Computed values

Q: What does transition-state theory on HSE06-D3(BJ)//r²SCAN+rVV10 give for the reaction SiH4(g) → SiH3* + H* (dissociative adsorption) at the two atoms of one dimer (bare Ge and bare Ge) on clean Ge(001)-2x1 with its in-plane lattice constant changed by −1.5% (2.48 nm² cell) (remark: r2SCAN+rVV10 missed its lab check on barriers)?
A: The log10 r (r in s⁻¹ per free site), from the gas phase at 1 Torr and 300 °C is 1.0, the log10 r (r in s⁻¹ per free site), from the gas phase at 1 Torr and 400 °C is 1.3, the log10 r (r in s⁻¹ per free site), from the gas phase at 1 Torr and 500 °C is 1.6, the log10 of the rate coefficient in s⁻¹ for crossing the barrier out of the adsorbed state at 300 °C is 6.6, the log10 of the rate coefficient in s⁻¹ for crossing the barrier out of the adsorbed state at 400 °C is 7.4 and the log10 of the rate coefficient in s⁻¹ for crossing the barrier out of the adsorbed state at 500 °C is 8.1.

Task: estimate the r²SCAN + spin-orbit coupling + Boltzmann transport with a constant mean free path result for Au (r2SCAN structure) (remark: the same calculation in r2SCAN missed its lab check).
Answer: apparent carrier concentration from the magnitude of the mean Hall coefficient at 295 K 9.45 ×10²² cm⁻³ and μ_Hall/ℓ (T = 295 K, MFP ℓ in nm) 0.774 cm² V⁻¹ s⁻¹